r²SCAN+rVV10 run on otherwise H-covered Si(001) with a (2×1) reconstruction, reaction AsH2C(CH3)3(g) → AsHC(CH3)3* + H* (dissociative adsorption; AsHC(CH3)3 goes to the Si atom and H to the Ge atom) at the two atoms of one dimer (bare Si and bare Ge), 2.36 nm² surface cell (remark: not checked against measurements) finished: adsorption energy of the reactant before it reacts (negative values mean binding) = -1.38 eV, E_rxn (product vs. separated reactants) = -2.36 eV